DFT results

According to optB88-vdW//r2SCAN+rVV10, the reaction O-H* + MoO2Cl2 → O-MoO2Cl* + HCl on aminated monoclinic HfO2(001), with 3.8 bridging NH2 and 3.8 bridging OH per nm² (1.06 nm² cell) (remark: not checked against measurements; the slab has a lower form) has a ΔE, separated reactants → separated products of -0.69 eV.